Simulation summary

r2SCAN+rVV10 gives NaCuIn$_{2}$Te$_{4}$ (I$\bar{4}$) an ab-plane effective electron mass of 0.12 m0 and an effective electron mass in the c direction of 0.13 m0. r²SCAN predicts that Cd2(PO4)F (C2/c) has an electron effective mass along the b axis of 0.40 m0, a m$_{e}$* at 2° from the ab-plane normal of 0.42 m0 and a m$_{e}$* (2° from [100]) of 0.43 m0.